According to r²SCAN with spin-orbit coupling, FeSi-type OsSi (P213) has a r2SCAN+SOC band gap of 0.29 eV. At the r²SCAN with spin-orbit coupling level, Hg3MgSe4 (I-42m) shows a r2SCAN+SOC band gap of 0.25 eV. At the r²SCAN with spin-orbit coupling level, Ge2As2Te5 (P-3m1) shows a r2SCAN+SOC band gap of 0.17 eV. At the r²SCAN with spin-orbit coupling level, ZnBa2As2 (Ibam) shows a r2SCAN+SOC band gap of 0.89 eV.